First-principles data

rhombohedral ordered YTe0.5Se0.5 in R3m, under uniaxial strain of +1.5% in the [11-20] direction by DFT (LDA) (remark: doubtful) → Fermi-surface average of vF 2.726 10⁵ m/s
orthorhombic NbGa in Cmcm, (010) in-plane biaxial strain of -1% by rSCAN → Fermi-surface average of vF 4.660 10⁵ m/s